DFT results

monoclinic HfO2 (P21/c), substitutional Ti on the Hf site complexed with N at an interstitial site / r2SCAN (remark: Ti_Hf–N_i(-3) can rearrange into a lower defect; a lower state of Ti_Hf–N_i(-4) may be missing; Ti_Hf–N_i can rearrange into a lower defect) / (3−/4−) transition level above the valence band 4.18 eV
bixbyite Sc2O3, substitutional Mg on the Sc site complexed with substitutional N on the O site / PBE0 / (3+/2+) triple donor level above the valence band 1.61 eV / (2+/+) double donor level above the valence band 2.55 eV / (+/0) donor level above the valence band 2.59 eV / (0/−) acceptor level above the valence band 2.65 eV / (−/2−) double acceptor level above the valence band 3.23 eV
alpha-TeO2 (P41212), substitutional Cl on the O site / HSE06 / (+/−) transition level above the valence band 3.10 eV / (+/−) transition level below the conduction band 1.06 eV
monoclinic CuBSeS (Cc), Se vacancy / DD-RSH-CAM / (2+/0) transition level above the valence band 0.86 eV / (2+/0) transition level below the conduction band 1.82 eV / (0/−) acceptor level above the valence band 1.30 eV / (0/−) acceptor level below the conduction band 1.38 eV / (−/2−) double acceptor level above the valence band 2.10 eV / (−/2−) double acceptor level below the conduction band 0.58 eV
triclinic C14H6K2O18Tb2 (P-1), C vacancy, site 2i at 0.47 0.66 0.96 / HSE06 (remark: further charges may be stable; 4f levels left out) / (+/0) donor level above the valence band 0.79 eV / (+/0) donor level below the conduction band 3.74 eV
cubic Zn4P6ON12 (I-43m), N antisite on the O site / HSE06 (remark: further charges may be stable) / (0/−) acceptor level above the valence band 0.75 eV / (0/−) acceptor level below the conduction band 3.88 eV
MgZnSeS (P3m1), S vacancy / r2SCAN with HSE06 band edges (remark: further charges may be stable) / (2+/0) transition level above the valence band 2.04 eV / (2+/0) transition level below the conduction band 0.82 eV
cubic ordered Ga0.875Al0.125P (F-43m), substitutional Si on the Al site / r2SCAN with HSE06 band edges / (+/0) donor level above the valence band 2.23 eV / (+/0) donor level below the conduction band 0.04 eV
thortveitite-type Mg2P2O7, substitutional C on the O site, site 2c at 0 0 0.5 / HSE06 / (2+/+) double donor level above the valence band 1.27 eV / (2+/+) double donor level below the conduction band 6.23 eV / (+/0) donor level above the valence band 2.68 eV / (+/0) donor level below the conduction band 4.81 eV / (0/−) acceptor level above the valence band 2.83 eV / (0/−) acceptor level below the conduction band 4.66 eV
K2Mg2AsP (P4mm), P vacancy / r2SCAN+rVV10 with HSE06 band edges / (2+/+) double donor level above the valence band 0.50 eV / (2+/+) double donor level below the conduction band 1.77 eV / (+/0) donor level above the valence band 1.94 eV / (+/0) donor level below the conduction band 0.33 eV
triclinic Mo2Ag2O7, substitutional Sr on the Ag site, site 2i at 0.23 0.73 0.54 / r2SCAN with HSE06 band edges (remark: further charges may be stable) / (+/0) donor level above the valence band 2.52 eV / (+/0) donor level below the conduction band 0.56 eV
orthorhombic WSr3N4 (Pmn21), N interstitial / r2SCAN with HSE06 band edges / (+/0) donor level above the valence band 0.75 eV / (+/0) donor level below the conduction band 2.38 eV / (0/−) acceptor level above the valence band 1.85 eV / (0/−) acceptor level below the conduction band 1.27 eV
zinc-blende InP (F-43m), C on P's site next to Zn on In's site / r2SCAN (remark: C_P–Zn_In(+2) can rearrange into a lower defect; the host may rearrange around C_P–Zn_In(+2)) / (2+/−) transition level above the valence band -0.16 eV
Mg2AsN3 (Cmc21), As vacancy / HSE06 (remark: further charges may be stable) / (3+/+) transition level above the valence band 0.76 eV / (3+/+) transition level below the conduction band 3.34 eV / (+/−) transition level above the valence band 2.27 eV / (+/−) transition level below the conduction band 1.83 eV / (−/2−) double acceptor level above the valence band 3.75 eV / (−/2−) double acceptor level below the conduction band 0.35 eV
monoclinic Al7BN8 (Cm), Al interstitial / r2SCAN with HSE06 band edges / (3+/2+) triple donor level above the valence band 2.09 eV / (3+/2+) triple donor level below the conduction band 2.99 eV / (2+/+) double donor level above the valence band 3.56 eV / (2+/+) double donor level below the conduction band 1.53 eV / (+/0) donor level above the valence band 4.25 eV / (+/0) donor level below the conduction band 0.83 eV
ceria (CeO2) (Fm-3m), interstitial Al / r2SCAN with HSE06 band edges (remark: further charges may be stable) / (3+/2+) triple donor level above the valence band 2.88 eV / (3+/2+) triple donor level below the conduction band 0.64 eV